DFT results

Crystal & Space group & Case & Functional & Result \\
\hline
MgZn3O4 & Cmmm & -1.6% uniaxial strain along [100] & PET-MAD-S 1.6 (machine-learned potential) & mean atomic volume 10 Å3/atom \\
WSTe & R3m & +2% biaxial strain in the (0001) plane, other dimensions held & r2SCAN+rVV10 & elastic strain energy 11.57 meV/atom; mean in-plane stress (negative in compression) 4.165 GPa \\